DFT results

The reaction O-H* + InMe3 → O-InMe2* + CH4 (first ligand exchange) on Si(111), with one OH on each top Si atom (A_cell = 1.15 nm²) was studied in HSE06-D3(BJ)//r2SCAN+rVV10 (remark: its k-points omit Γ, so the gap may be too wide), where its vacuum-referenced LUMO level of the slab after the step and desorption of any gaseous product equals -3.10 eV.
Within HSE06-D3(BJ)//r2SCAN+rVV10, the reaction O-B(NMe2)2* + H2O → O-B(NMe2)(OH)* + HNMe2 (co-reactant's ligand exchange; following O-H* + B(NMe2)3 → O-B(NMe2)2* + HNMe2; the grafted B is bonded to one O of the surface) on (101)-oriented alpha-cristobalite SiO2 with a silanol number of 4.9 OH/nm2 (all single silanols) (A_cell = 1.63 nm²) is found to have a vacuum-referenced LUMO level of the slab after the step and desorption of any gaseous product of -0.93 eV.
Within r2SCAN+rVV10, the etch step (*Ge)GeCl3 + HF(g) → *GeH + GeCl3F(g) (HF breaking the last Ge-Ge back bond) on H/Ge(111) at a coverage of one H on every top-layer Ge atom (A_cell = 1.25 nm²) (remark: its k-points omit Γ, so the gap may be too wide) is found to have an E_LUMO − E_vac of the slab (after the step, any gaseous product desorbed) of -3.20 eV.
Within HSE06-D3(BJ)//r2SCAN+rVV10, the reaction O-H* + O-Ti(OH)3* → (O)2Ti(OH)2* + H2O (condensation; following O-H* + TiCl4 → O-TiCl3* + HCl and then O-TiCl3* + H2O → O-TiCl2(OH)* + HCl and then O-TiCl2(OH)* + H2O → O-TiCl(OH)2* + HCl and then O-TiCl(OH)2* + H2O → O-Ti(OH)3* + HCl; the grafted Ti is bonded to one O and two OH of the surface) on hydroxylated α-Al2O3(0001), with 15.3 bridging OH per nm² (1.37 nm² cell) is found to have a vacuum-referenced LUMO level of the slab after the step and desorption of any gaseous product of -1.19 eV.
Within HSE06-D3(BJ)//r2SCAN+rVV10, the reaction N-H* + As(NMe2)3 → N-As(NMe2)2* + HNMe2 (first ligand exchange) on β-Si3N4(0001) surface with 6.0 NH2/nm² and 6.0 NH/nm² (A_cell = 1.50 nm²) is found to have a vacuum-referenced LUMO level of the slab after the step and desorption of any gaseous product of -0.86 eV.